{"compound": "(100) Ga2CaSrN2 surface", "space_group": "P4mm", "system": "outermost layer half a plane of CaGaN, subsurface SrGaN", "method": "r2SCAN meta-GGA", "Ca surface-atom displacement along the outward normal, referenced to the slab center [Å]": -0.30, "Ga surface-atom displacement along the outward normal, referenced to the slab center [Å]": 0.27, "N surface-atom displacement along the outward normal, referenced to the slab center [Å]": -0.09}
{"compound": "(101) IrSr2O4 surface", "space_group": "I4/mmm", "system": "outermost layer half a plane of O, subsurface Sr", "method": "r2SCAN meta-GGA", "O surface-atom displacement along the outward normal, referenced to the slab center [Å]": -0.09}
{"compound": "(102) C12H10O2PbS2 surface", "space_group": "P21/c", "system": "outermost layer half a plane of H, subsurface half a plane of H, half a plane of HC, half a plane of C, half a plane of CS, half a plane of C, half a plane of C, half a plane of O, half a plane of PbH2C2, half a plane of O, half a plane of C, half a plane of C, half a plane of CS, half a plane of C, half a plane of HC, half a plane of H, half a plane of H and H", "method": "r2SCAN+rVV10", "H surface-atom displacement along the outward normal, referenced to the slab center [Å]": 0.20}
{"compound": "(102) Zn2HgMgSe4 surface", "space_group": "I-42m", "system": "outermost layer Zn2HgMgSe4, subsurface Zn2HgMgSe4", "method": "r2SCAN+rVV10", "Se surface-atom displacement along the outward normal, referenced to the slab center [Å]": 0.17, "Mg surface-atom displacement along the outward normal, referenced to the slab center [Å]": -0.42, "Zn surface-atom displacement along the outward normal, referenced to the slab center [Å]": -0.54, "Hg surface-atom displacement along the outward normal, referenced to the slab center [Å]": -0.48}
{"compound": "(10-17) Mg2SeS surface", "space_group": "R-3m", "system": "outermost layer half a plane of Se, subsurface Mg", "method": "r2SCAN meta-GGA", "Se surface-atom displacement along the outward normal, referenced to the slab center [Å]": 0.33}
{"compound": "(110) Zr2Sc2O7 surface", "space_group": "C2/m", "system": "outermost layer O, subsurface O and Sc", "method": "r2SCAN meta-GGA", "O surface-atom displacement along the outward normal, referenced to the slab center [Å]": -0.08}
{"compound": "CrSnSe3", "space_group": "P21/m", "system": "(001) surface, ending in Se over Se and Sn", "method": "r2SCAN+rVV10", "Se surface-atom displacement along the outward normal, referenced to the slab center [Å]": 0.01}
{"compound": "Cr2As", "space_group": "P4/nmm", "system": "(100) surface, ending in Cr2As over Cr2As", "method": "r2SCAN meta-GGA", "As surface-atom displacement along the outward normal, referenced to the slab center [Å]": 0.06}
{"compound": "(01-1) C10H18Cu2N4O10 surface", "space_group": "P-1", "system": "outermost layer H, subsurface H, half a plane of H and N", "method": "r2SCAN+rVV10", "H surface-atom displacement along the outward normal, referenced to the slab center [Å]": -0.79}
{"compound": "(110) vacancy-ordered double perovskite PdRb2Br6 surface", "space_group": "Fm-3m", "system": "outermost layer 2 Br, subsurface Rb2PdBr2", "method": "r2SCAN+rVV10", "Br surface-atom displacement along the outward normal, referenced to the slab center [Å]": -0.05}
{"compound": "CuMg4O5", "space_group": "I4/mmm", "system": "(101) surface, ending in half a plane of Cu over O", "method": "r2SCAN meta-GGA", "Cu surface-atom displacement along the outward normal, referenced to the slab center [Å]": -0.09}
{"compound": "(100) SnSrF6 surface", "space_group": "Fm-3m", "system": "outermost layer F, subsurface SrSnF4", "method": "r2SCAN meta-GGA", "F surface-atom displacement along the outward normal, referenced to the slab center [Å]": -0.01}
{"compound": "(100) FeNbAs surface", "space_group": "Pnma", "system": "outermost layer Nb, subsurface Fe", "method": "r2SCAN meta-GGA", "Nb surface-atom displacement along the outward normal, referenced to the slab center [Å]": -0.62}
{"compound": "(100) RbVO2(SeO4)·3H2O surface", "space_group": "P21", "system": "outermost layer O (out of OSe), subsurface H (out of OH), O (out of OH), O, Se (out of OSe) and H", "method": "r2SCAN meta-GGA", "O surface-atom displacement along the outward normal, referenced to the slab center [Å]": 0.07}
{"compound": "(001) Ag2Ca3Sr2 surface", "space_group": "C2/m", "system": "outermost layer Ca, subsurface Ag", "method": "r2SCAN meta-GGA", "Ca surface-atom displacement along the outward normal, referenced to the slab center [Å]": -0.21}
{"compound": "(001) Cu2LaO4 surface", "space_group": "I41/a", "system": "outermost layer half a plane of Cu, subsurface 2 O", "method": "r2SCAN meta-GGA", "Cu surface-atom displacement along the outward normal, referenced to the slab center [Å]": -0.65}
{"compound": "(110) SnCr3N surface", "space_group": "P-4m2", "system": "outermost layer half a plane of Cr, subsurface CrSnN", "method": "r2SCAN meta-GGA", "Cr surface-atom displacement along the outward normal, referenced to the slab center [Å]": -0.29}
{"compound": "(01-12) Ni6Nb7 surface", "space_group": "R-3m", "system": "outermost layer NbNi2, subsurface Nb", "method": "r2SCAN meta-GGA", "Ni surface-atom displacement along the outward normal, referenced to the slab center [Å]": -0.16, "Nb surface-atom displacement along the outward normal, referenced to the slab center [Å]": -0.17}
{"compound": "(110) Pt2Y5Sb surface", "space_group": "I4/mcm", "system": "outermost layer half a plane of Y2Sb2, subsurface 2 Y", "method": "r2SCAN meta-GGA", "Y surface-atom displacement along the outward normal, referenced to the slab center [Å]": 0.03, "Sb surface-atom displacement along the outward normal, referenced to the slab center [Å]": -0.05}
{"compound": "(10-11) Hf2CN surface", "space_group": "R-3m", "system": "outermost layer half a plane of N, subsurface Hf", "method": "r2SCAN meta-GGA", "N surface-atom displacement along the outward normal, referenced to the slab center [Å]": -0.24}
{"compound": "Sn2GeF8", "space_group": "C2/m", "system": "(100) surface, ending in Sn over 3 F", "method": "r2SCAN+rVV10", "Sn surface-atom displacement along the outward normal, referenced to the slab center [Å]": 0.04}
{"compound": "(110) ZnB2F8 surface", "space_group": "C2/c", "system": "outermost layer F, subsurface B", "method": "r2SCAN+rVV10", "F surface-atom displacement along the outward normal, referenced to the slab center [Å]": 0.06}
{"compound": "(001) In3Sr5 surface", "space_group": "I4/mcm", "system": "outermost layer half a plane of In, subsurface 2 Sr", "method": "r2SCAN meta-GGA", "In surface-atom displacement along the outward normal, referenced to the slab center [Å]": -0.93}
{"compound": "(110) Rh2CdO4 surface", "space_group": "Fd-3m", "system": "outermost layer half a plane of Rh, subsurface O", "method": "r2SCAN meta-GGA", "Rh surface-atom displacement along the outward normal, referenced to the slab center [Å]": -0.25}